Calculated properties

Crystal	Space group	Functional	Result
Cu2Hf4NaSi4As2Se2Cl	I4/mmm, tetragonal	r2SCAN+rVV10	calculated density 7.66 g/cc; cohesive energy 5.22 eV/atom; DOS(EF) 0.16 per eV per atom
Sn3O4F4	C2/c, monoclinic	r2SCAN+rVV10	calculated density 5.95 g/cc; cohesive energy 4.55 eV/atom